Y2Sc5InN8 (space group R3m), P substituting for N (site 3 of 8), 1 in 24 by DD-RSH-CAM → computed widest gap in the density of states around EF 0.849 eV, computed energy gap between occupied and unoccupied states 0.849 eV